DFT results

| compound | space group | case | method | specific surface energy [J/m²] |
|---|---|---|---|---|
| AgHg2InTe4 | I-4 | (102) slab | r2SCAN+rVV10 | 0.33 |